Simulation summary

Compound & Space group & Case & Method & Remark & Result \\
\hline
Cu2LaGe2 & I4/mmm & - & r2SCAN+rVV10+SOC & - & density of states N(E) averaged over approximately E_F ± 0.2 eV 0.274 states/eV per atom \\
InCuNiHf & F-43m & - & DFT-PBEsol & - & ΔE_f -0.35 eV atom⁻¹ \\
Sc2LaNSe2 & P-3m1 & - & DFT-PBEsol & - & lowest zone-centre optic mode frequency (negative when imaginary) 96.29 cm^-1 \\
ordered Ga0.25Sc0.5Al0.25N & Pmmm & - & DFT-PBEsol & - & mean atomic volume 10.2 Å3/atom \\
GaCu3 & Pm-3m & - & DFT-PBEsol & - & density of states N(E) averaged over approximately E_F ± 0.4 eV 0.298 states/eV per atom \\
BaAuZnIn & R3m & - & PET-OMAD-S (machine-learned potential) & without LO-TO splitting & top zone-centre optical mode 166 cm^-1 \\
V2WIn & P4/mmm & on the lattice of Ti2WIn & HISS & - & density of states N(E) averaged over approximately E_F ± 0.2 eV 0.482 states/eV per atom; spin polarisation near the Fermi level -6.64 %; maximum atom-resolved spin moment 2.408 Bohr magnetons \\
Al10TiW & P312 & - & DFT-PBEsol & without LO-TO splitting & top zone-centre optical mode 387 cm^-1 \\
ZnBeSeTe & R3m & under uniaxial strain of +4.5% in the [1-100] direction & DFT-r2SCAN & - & cell parameter a 4.133 Å; unit-cell parameter c 19.40 Å; mass density 5.023 g/cm^3; mean nearest-neighbor separation 2.348 Å; shortest Se–neighbor distance in the first coordination shell 2.221 Å; distance from selenium to the furthest atom in its first coordination sphere 2.508 Å \\
GaCuSe2 & P3m1 & - & DFT-HSE06 & - & density of states N(E) averaged over approximately E_F ± 0.2 eV 0.063 states/eV per atom \\
Co2NiIn2 & R3m & - & AM05 & - & net magnetization 0.57 μB per atom \\
ordered ZrS0.5Se0.5Te & R3m & - & DFT-HSE06 & - & calculated bandgap energy 0.85 eV \\
ReVSb4 & Cm & - & DFT-HSE06 & - & density of states N(E) averaged over approximately E_F ± 0.2 eV 0.179 states/eV per atom \\
Ti3Ba2O8 & C2/m & - & DFT-r2SCAN & doubtful & electron band mass 2.45 m_e \\
ordered Rb0.5K0.5H & R3m & - & MS2 & - & ΔE_f -0.25 eV atom⁻¹ \\
Mo2TiCN2 & P3m1 & - & DFT-HSE06 & - & mean atomic volume 9.9 Å3/atom \\